α-SrCN2 (Pnma) by the study of doping limits (r2SCAN, against HSE06's band edges) -> p-type doping limit above the valence-band top 1.36 eV
ZrSnTe4 (Cmc21) by r2SCAN+rVV10 -> density 6.20 g/cm³, energy above competing phases 7 meV/atom, cohesive energy 3.85 eV/atom
BaMo(AsO4)2 (C2/m) by r2SCAN meta-GGA -> shear modulus 33 GPa, Young's modulus 84 GPa
ullmannite-type PdSbS(100) (P213) by r2SCAN meta-GGA -> work function 4.93 eV
Ca3GaN3 (P63/m) by r2SCAN meta-GGA -> density 3.44 g/cm³, energy above competing phases -8 meV/atom, cohesive energy 4.32 eV/atom
Bi3SbTe2 (P3m1) by HSE06 hybrid DFT -> computed band gap 0.00 eV
Y2Ni5Cu5(001) (Pmmm), sites: 1 by RPA, on RPBE's structures -> adsorption energy of H in the RPA -0.70 eV
Co17Ge7O32 (P-43m) by HSE06 hybrid DFT (remark: the magnetic order is undecided) -> largest atomic moment 3.01 μB, magnetisation 0.75 T
Zr4PtGa(211) (I422) by the study of a molecule's splitting in DFT (r2SCAN, on a path from the gas that only a learned potential relaxed) (remark: on the ZrPt side of (211)) -> barrier to splitting gaseous H2O in r2SCAN 0.00 eV
Cu2ZrTe3(40-1) (C2/m) by r2SCAN+rVV10 -> surface energy 0.40 J/m2
Pd4Cu3Si (I4/mmm), (100) surface by RPBE -> adsorption energy of H by RPBE -0.16 eV, adsorption energy of OH by RPBE -0.07 eV, adsorption energy of H less that of OH by RPBE -0.09 eV
Ca5Pd6Ge6 (Im-3m) by r2SCAN meta-GGA -> energy of formation -0.82 eV/atom